Calculated properties

crystal  symmetry  system  method  remark  result
near-interface C vacancy at nitrided SiO2 on the polar faces of 4H-SiC  -  3.8 Å into the 4H-SiC from interface 1, the Si face, (0001), of 4H-SiC against nitrided SiO2, at a site bonded to 4 Si  HSE06 hybrid DFT  one site in one model  total spin magnetic moment (q = +1) 1 Bohr magnetons; shortest Si–Si internuclear distance across the vacancy with defect charge q = +1 3.05 Å; largest Hirshfeld atomic magnetic moment, on Si, in charge state +1 0.23 Bohr magnetons
OH adsorbed on Ir(211) precovered with 1.6 (MeCp) per nm²  -  1.82 nm² cell  rev-vdW-DF2  -  net Bader charge of the adsorbate -0.44 e; change in work function due to adsorption -0.03 eV; top harmonic vibrational frequency of the adsorbed species 3588 cm-1
reaction Cu(hfac)(cod)(g) + 11/4 O2(g) → Cu(s) + cod(g) + 5/4 CF4(g) + 15/4 CO2(g) + HF(g)  -  cod: 1,5-cyclooctadiene, hfac: hexafluoroacetylacetonate  r²SCAN+rVV10//rev-vdW-DF2  this method missed its lab check, putting depositions too far uphill  E_elec(products) − E_elec(reactants) -12.31 eV; Gibbs reaction energy at 200 °C, all gases at 1 bar each -14.61 eV; Gibbs reaction energy at 300 °C, all gases at 1 bar each -15.07 eV; Gibbs reaction energy at 400 °C, all gases at 1 bar each -15.53 eV
α-cristobalite SiO2(101) with 4.9 single silanols per nm²  -  gain peak (mostly the O-H stretch of weakly hydrogen-bonded OH bonded to Hf) in the infrared difference spectrum (after less before, reacting groups only, field normal to the surface, 20 cm-1 line width) of the step O-Hf(C5H5)(NMe2)(OH)* + H2O → O-Hf(C5H5)(OH)2* + HNMe2 (earlier: HfCp(NMe2)3 binds at O-H and loses NMe2 as HNMe2, then H2O replaces the grafted group's NMe2 with OH, releasing HNMe2), 1.6 nm² cell  r²SCAN+rVV10  such values missed their lab check in r2SCAN+rVV10; the product may have lower forms  harmonic vibrational wavenumber ν̃ 3707 cm-1
elementary step CH3CH2I* → C2H5* + I* over Ru(0001) in the presence of 1.3 adsorbed PhEt molecules per nm²  -  1.59 nm² cell, PhEt: ethylbenzene  optB88-vdW//rev-vdW-DF2  not checked against measurements  ΔE of reaction with adsorbates at infinite separation -1.36 eV
O vacancy with added 2 H near the interface of SiO2 on Si(001) (model 2)  -  d_int = 5.2 Å (in a-SiO2, from interface #1)  r2SCAN meta-GGA  one site in one model; not checked against measurements  binding energy of 2 H relative to free atoms (positive = bound), in charge state 0 before and after 6.05 eV; energy released on binding 2 free H atoms, EF = E_VBM of Si 6.05 eV; binding energy w.r.t. 2 gas-phase H atoms (positive when bound), mid-gap Fermi level of Si 6.05 eV; E_bind (positive = bound) referenced to 2 H atoms in vacuum, EF = EC of Si 6.05 eV
bare Nb(110)  -  ordered monolayer of the phosphonic acid C12H27O3P (R-PO(OH)2 → RPO3H* + ½ H2, R = dodecyl)  r²SCAN+rVV10 on rev-vdW-DF2 geometries  not checked against measurements; a small difference, which magnifies errors  incremental reaction energy per added molecule (3.72 → 4.34 nm⁻², negative if exothermic) -4.0 eV; incremental reaction energy per added molecule (4.34 → 5.21 nm⁻², negative if exothermic) -3.9 eV
a-HfO2 on a-InGa3Zn2O8  -  Al on Ga's site with added H (charge +1; 1.4 Å into the amorphous InGa3Zn2O8 from the interface; nearest its centre are Al at 1.6 Å, H at 1.6 Å and O at 1.8 Å) in a stack  PBEsol on HSE06 geometries  atoms' shifts narrowly missed their lab check; one small model of the interface  defect-induced O 1s BE shift in the initial-state approximation (one atom, 1.8 Å from the defect center) 0.04 eV; change in O 1s binding energy on introducing the defect (initial-state model, single atom, lower in value of 2 kinds of site 2.0 Å from the defect centre) 0.09 eV; initial-state O 1s BE shift due to the defect for the atom with the higher of 2 distinct values 2.0 Å from its center 1.31 eV; defect-induced O 1s BE shift in the initial-state approximation (one atom, 2.2 Å from the defect center) 0.05 eV; defect-induced Zn 2p BE shift in the initial-state approximation (one atom, 2.5 Å from the defect center) 0.37 eV; defect-induced O 1s BE shift in the initial-state approximation (one atom, 2.8 Å from the defect center) 0.80 eV
hydroxylated m-HfO2(001) at a bridging OH coverage of 7.6 nm⁻²  -  Cl atom (bonded to Cl, and to Hf of the surface; accepting an H bond from O) of intact adsorbed Cl2, adsorbed at an areal density of 0.95/nm²  PBEsol ΔSCF on r²SCAN+rVV10 geometries  its lab check passed, but had no case like this; less sure, as electrons probably drifted into a level that the hole pulls down  EB(Cl 2p3/2) (adsorbate-free surface E_vac = 0, calibrated to one experimental line) 205.77 eV
Ta4N3  No. 139  diffusion of interstitial Ni, ordered-vacancy NaCl-type structure  HSE06 on r²SCAN geometries  not checked against measurements; a lower path may be missing; a hybrid on so coarse a k-mesh is unreliable in a metal  in-plane migration barrier, (001) plane 4.35 eV
N on O's site in amorphous Ga-Zn oxide (Ga:Zn = 1:1)  -  mean over sites  DD-PBE0  a learned potential made the glass; not checked against measurements, and a related check on crystals missed  reaction energy Er for occupying the vacant O site from ½N2 (charge state going from 0 to -1, electron chemical potential at the CBM, negative if downhill) -1.01 eV; reaction energy Er for occupying the vacant O site from ½N2 (charge state going from +2 to -1, electron chemical potential at the CBM, negative if downhill) -3.30 eV
one adsorbed Ir atom on an Ag(100) substrate  -  -  r²SCAN+rVV10  functionals disagree on its spin  d_min(adatom–Ag) at the lowest-energy adsorption site 2.61 Å; adsorption height at the most stable site, measured from the clean surface's topmost atom 1.45 Å; Bader charge at the preferred adsorption site -0.35 e; abs(ms) of the adatom from Hirshfeld partitioning, lowest-energy adsorption site 1.07 Bohr magnetons
hydroxylated α-Al2O3(0001) surface with 15.3 bridging OH groups per nm²  -  band of the bend of OH bonded to two Al (the highest in wavenumber of 3 such; 2 modes per cell) at the reacting site after the step Ru(dmbd)(CO)3 → Ru(dmbd)(CO)2* + CO (dmbd = 2,3-dimethylbutadiene), supercell cross-section 1.4 nm²  rev-vdW-DF2  such values missed their lab check in r2SCAN+rVV10; the product may have lower forms  intensity-weighted ⟨ν̃_harm⟩ 901 cm-1
amorphous oxide of In and Ga in the atomic ratio 1:2  -  O atom (bonded to 1 In and 2 Ga; 2.74 Å from the defect) at an O vacancy holding two H (charge 0; as two H on metals; the missing O was bonded to 2 Ga; nearest metals Ga at 1.7 Å, Ga at 1.9 Å, Ga at 2.6 Å, In at 3.4 Å and In at 3.5 Å)  r2SCAN meta-GGA  such values missed their lab check; a learned potential made the glass; includes a lasting rearrangement of the glass  ¹⁷O quadrupole coupling C_Q (eQV_zz/h) 5.48 MHz; EFG asymmetry parameter η 0.52
(0001)-oriented wurtzite Al0.67Sc0.33N sandwiched between bottom W(110) and top Al(111) in short circuit  -  8 cation planes thick, ordered alloy with zigzag chains of the rarer cation, bcc W and fcc Al strained to fit the film, abrupt single-domain model, polarized toward the top interface, planes counted from the interface that the polarization points away from  r²SCAN+rVV10  not checked against measurements  Fermi-level density of states of cation layer 7 0.0079 per eV per cation; Fermi-level density of states of cation layer 8 0.062 per eV per cation
gaseous ZnEtPh  -  name: ethyl(phenyl)zinc  binary-encounter-Bethe (BEB) theory on G0W0 levels//ωB97X-D3(BJ)  not checked against measurements  ionization rate constant Kiz for Maxwellian electrons at Te = 2 eV 8.5e-16 m³/s; ionization rate constant Kiz for Maxwellian electrons at Te = 3 eV 6e-15 m³/s; ionization rate constant Kiz for Maxwellian electrons at Te = 5 eV 3.5e-14 m³/s; ionization rate constant Kiz for Maxwellian electrons at Te = 10 eV 1.7e-13 m³/s
monoclinic ZrO2  -  Sr_Zr–F_O pair, charge -1, on the O site with 3 Zr at 2.05 to 2.16 Å, atom: Sr with 6 O at 2.28 to 2.45 Å and 1 F at 2.31 Å, part of the defect  r2SCAN meta-GGA  -  net Bader charge on Sr in the ground state 1.59 e
MgO(100) (clean surface)  -  Cl atom (in Cl3Si; bonded to Si; Cl-Si 2.03 Å; one of 2 alike) of the adsorbed product of the step Si2Cl6 → SiCl3* + SiCl3* (SiCl3 = trichlorosilyl), adsorbed at an areal density of 0.71/nm²  PBEsol ΔSCF on r²SCAN+rVV10 geometries  its lab check passed, but had no case like this; the product may have lower forms  EB(Cl 2p3/2) (adsorbate-free surface E_vac = 0, calibrated to one experimental line) 204.90 eV
(010)-oriented monoclinic HfO2 between two (001)-oriented TiN electrodes with O added at an areal density of 7.5 nm⁻²  -  Ti atom (bonded to 1 O at 1.81 Å and 5 N at 2.04 to 2.21 Å; 2.7 Å from the defect's centre; in the electrode's outer plane) at H on O's site (2.0 Å into the monoclinic HfO2(010) from the electrode's outer plane) in a stack  LAK ΔSCF on r²SCAN geometries  atoms' shifts narrowly missed their lab check; one small model of the interface; includes a wider rearrangement of the stack; atoms move off their sites  Ti 2p3/2 BE (vs. EF, calibrated to one measured line) 455.75 eV; Ti 2p core-level shift relative to the mean binding energy inside the defect-free electrode 0.73 eV
4H-SiC  No. 186  O_i–Si_C pair, 4H polytype, charge -1, spin 1/2, on the hexagonal site of C, about Cs symmetry, nucleus: Si with 1 O at 1.82 Å and 4 Si at 2.15 to 2.24 Å, part of the defect and with the most spin  r²SCAN on HSE06 geometries  this charge is never the stable one  spin density integrated over the atom's Voronoi cell 0.203 electrons
NH2 on Si(111) terminated by one OH group per surface Si atom  -  associative (non-dissociative) adsorption at 0.87 nm⁻²  r²SCAN+rVV10  an idealized termination; some Bader basins are ill defined  net Bader charge of the adsorbate -0.78 e
beta-Ga2O3  C2/m  Hf on Ga's site next to Li on Ga's site, charge +1, spin 1, on the Ga site with 4 O at a mean 1.84 Å and the Ga site with 6 O at a mean 2.00 Å, about C1 symmetry, nucleus: Ga with 6 O at 1.92 to 2.09 Å, 2.02 Å from the atom with the most spin  PBEsol on HSE06 geometries  the isotropic part lacks core polarization  A_iso(⁶⁹Ga) -34.4 MHz; Ga-69 dipolar hyperfine constant A_dip (A∥ = A_iso + 2A_dip) -0.26 MHz
SiH3CH3* → SiH2CH3* + H* on a RuSi(110) slab (CsCl type, Ru/Si-terminated) with a preadsorbed Si coverage of 14.4 nm⁻²  -  cell cross-section 0.97 nm^2  optB88-vdW//rev-vdW-DF2  the same calculation in rev-vdW-DF2 missed its lab check on clean surfaces' barriers; the surface itself rearranges  reverse activation barrier from the separately adsorbed products 1.34 eV
bare rutile TiO2(110)  -  F atom (bonded to 3 Ti of the surface) of reacted MoF6 (split into F4MoO (with O from the slab, on O and Ti) and 2 × F (on Ti)), coverage 0.87 per nm²  HSE06 ΔSCF on r²SCAN+rVV10 geometries  its lab check passed, but had no case like this; other products may be lower  EB(F 1s) (adsorbate-free surface E_vac = 0, calibrated to one experimental line) 691.48 eV